| Crystal | Symmetry | Case | Method | Remark | Energy relative to its best terrace site [eV] |
|---|---|---|---|---|---|
| cubic Cu | Fm-3m, #225 | F atom adsorption on the (100) surface, step-site F bonded to 2 edge Cu, non-reconstructed (9 -1 1) slab, steps ∥ [011], 11.4 Å terraces, 7.6 Å of step per adsorbate | RPBE on rescaled PBEsol geometries | not checked against measurements | -0.29 |
| Ru | P63/mmc | adsorbed atomic H on the (0001) surface, unreconstructed, with the A step (close-packed, with a square microfacet), on the vicinal (01-19) surface with terraces 10.5 Å wide on average, between A and B steps in turn, one H per 8.1 Å of step, with H at the step, in an fcc hollow, bonded to 1 Ru of the step's edge and 2 Ru of the terrace | RPBE on rescaled PBEsol geometries | not checked against measurements | 0.06 |